Computed values

| Crystal | System | Functional | Remark | Fraction of reflected electrons that keep their in-plane wavevector | Fraction of electrons reflected into another band |
|---|---|---|---|---|---|
| fluorite PtAl2(110) with 8.1 O atoms per nm², deposited at random and annealed | mean of 2 samples, 148 Å² surface cell | r²SCAN | not checked against measurements | 0.30 | 0.53 |